- amorphous InGaZnO4 (cooled at 3 K/ps), O atom (bonded to 1 In and 2 Ga; 3.29 Å from the defect) at an O vacancy (charge +2; the missing O was bonded to 1 In, 1 Ga and 2 Zn; nearest metals Zn at 1.8 Å, Zn at 1.8 Å, Ga at 2.7 Å, In at 3.0 Å and Zn at 3.0 Å): HSE06 on r²SCAN geometries (remark: such values missed their lab check; a learned potential made the glass; includes a lasting rearrangement of the glass) ¹⁷O QCC (C_Q) 3.83 MHz